Calculated properties

Calculations on Sr3Au2 (R-3) with r²SCAN yield a maximum phonon frequency ω_max at the Gamma point (no NAC) of 132 cm^-1.
With r²SCAN, we obtain for Pr2BiN (P4/nmm) a maximum phonon frequency ω_max at the Gamma point (no NAC) of 495 cm^-1.